Task: estimate the HSE06@PBE result for the (100) facet of orthorhombic silver selenide (Ag2Se) [Cmcm] (9.2 Å thick film).
Answer: electron affinity 4.05 eV

Q: What does PBEsol give for the neutral zinc vacancy in tetragonal ZnBaAsF [P4/nmm] (32-site supercell) (remark: doubtful: the moment doesn't fit the electron count, so bands are partly filled on this k-mesh)?
A: The net spin moment of the cell is 0.667 μB and the largest spin moment on one atom is 0.068 μB.

Task: estimate the vdW-DF-cx result for the (11-20) facet of delafossite silver indium oxide (6.6 Å thick film).
Answer: ionization potential 5.22 eV

Task: estimate the LDA result for the neutral nitrogen vacancy in B1 zirconium nitride (32-site supercell).
Answer: density of states within about 0.4 eV of the Fermi level 0.361 states/eV per atom

Task: estimate the PBEsol result for the (010) facet of monoclinic AlGaB2N4 [Cm] (5.7 Å thick film).
Answer: ionization potential 5.41 eV

Task: estimate the LDA result for the (110) facet of tetragonal NiFe2NO [I4mm] (5.9 Å thick film).
Answer: density of states within about 0.2 eV of the Fermi level 0.993 states/eV per atom, spin polarisation near the Fermi level -50.87 % and largest spin moment on one atom 3.384 μB

Task: estimate the PET-OMat-S (machine-learned potential) result for the (11-20) facet of rhombohedral GaInTe2 [R-3m] (6.4 Å thick film).
Answer: surface energy 0.22 J/m²

Q: What does AM05 give for the (11-20) facet of rhombohedral Cu3AgPt [R3m] (8.2 Å thick film) (remark: doubtful)?
A: The density of states within about 0.2 eV of the Fermi level is 0.460 states/eV per atom.